Sr2AgAuCo2Si4 in C222 by PBEsol => net magnetic moment μ 0.2 μ_B/atom
copper metavanadate (CuV2O6) in P-1 by PBEsol => net magnetic moment μ 0.1 μ_B/atom
Mn3FeNi2Al6 in Cmmm by LDA => net magnetic moment μ 0.5 μ_B/atom
BaMoPO6 in P312 by r2SCAN (remark: not the ground state) => net magnetic moment μ 0.1 μ_B/atom
Ru7Al2 in P-3m1, on the lattice of Fe7Al2 by HSE06 => net magnetic moment μ 0.3 μ_B/atom
vanadium ditelluride (VTe2) in P-6m2, (0001) biaxial strain, ε = +1% by r²SCAN+rVV10 => net magnetic moment μ 0.3 μ_B/atom
CoBi2O6 in P-31m by r²SCAN+rVV10 => net magnetic moment μ 0.3 μ_B/atom
NiC2N2SeS in Cm, +3% [010] uniaxial strain, lateral dimensions fixed by rVV10 => net magnetic moment μ 0.3 μ_B/atom
Cs2RhClBr5 in I4mm by HSE06 => net magnetic moment μ 0.1 μ_B/atom
Co2NiMgN in P4/mmm by WC => net magnetic moment μ 0.4 μ_B/atom
Ni2Ag3 in R-3m by HISS (remark: doubtful) => net magnetic moment μ 0.4 μ_B/atom
Ba2CoSn in R3m by BEEF-vdW => net magnetic moment μ 0.2 μ_B/atom